silver bismuth ditelluride in R-3m, #166 / r2SCAN+rVV10 / net magnetic moment μ 0.00 Bohr magnetons per atom
InP with 15% AlP, doped with 10^18.3 cm⁻³ Zn, grown at 720 °C with anion share 0.75 and 10^−1 bar of hydrogen, annealed at 550 °C / VASP (PBEsol) / log10 p (cm^-3) 18.16 / acceptor ionisation energy 0.0449 eV / log10 of the compensating charge concentration in cm⁻³ 14.53 / dopant supersaturation -0.208 eV
sulvanite-type copper tantalum telluride, (110) surface plane / r2SCAN+D4 / surface energy 0.66 J/m^2
MgZn4Cl10 in R-3m / r2SCAN+rVV10 / theoretical density 3.35 g cm⁻³ / energy relative to the most stable decomposition products 14 meV/atom / cohesive energy of the solid 3.01 eV atom⁻¹
crystal of silicon grown at 1200 °C with gallium impurities at a density of 10^19.6 cm⁻³ / HSE (25% exact exchange in Si, 33% in Ge) defect energies with mass action (remark: in holes, at the solubility limit) / log10 doping limit (cm⁻³) 20.06
BaLa2Al2Si2 in Imm2, #44 / r2SCAN / E_f -0.59 eV atom⁻¹
Ni3BiSb2Te in P3m1, #156 / r2SCAN / E_f -0.21 eV atom⁻¹
beta-zirconium chloronitride, (0001) surface plane / HSE06, with the vacuum from r2SCAN+rVV10 / HSE06 ionization potential 7.26 eV / depth of the HSE06 conduction band minimum below the vacuum level 4.52 eV